Simulation summary

crystal, symmetry, system, theory, result
Hf2Ta3NbC6, Pm, "neutral Hf-on-Ta antisite (site 3 of 3), 24-atom cell", r2SCAN+SOC, electronic density of states near the Fermi level (within about 0.4 eV) 0.254 states/eV per atom
Mg3PdCu8, "P-4m2, #115", -, PBE, electronic density of states near the Fermi level (within about 0.4 eV) 0.327 states/eV per atom
β-Sn, I41/amd, "(001) surface, 4.0 Å film", PBE, electronic density of states near the Fermi level (within about 0.4 eV) 0.694 states/eV per atom
Si3CGe2, "P3m1, #156", -, revPBE, electronic density of states near the Fermi level (within about 0.4 eV) 0.134 states/eV per atom
Zr2Ti3N5, R-3m, -, r²SCAN, electronic density of states near the Fermi level (within about 0.4 eV) 0.375 states/eV per atom
Al7Ga, "Fm-3m, #225", -, r²SCAN, electronic density of states near the Fermi level (within about 0.4 eV) 0.367 states/eV per atom; enthalpy of mixing ΔH_mix with respect to pure Fm-3m aluminum and Fm-3m gallium 9.579 meV atom⁻¹
TaSi4C5, "P3m1, #156", "B-on-C substitution (BC) (site 3 of 5), site fraction 1/20", r²SCAN, electronic density of states near the Fermi level (within about 0.4 eV) 0.168 states/eV per atom
IrCoCu2Al4, "Cmm2, #35", "Pd-on-Cu substitution (PdCu), site fraction 1/8", LDA, electronic density of states near the Fermi level (within about 0.4 eV) 0.114 states/eV per atom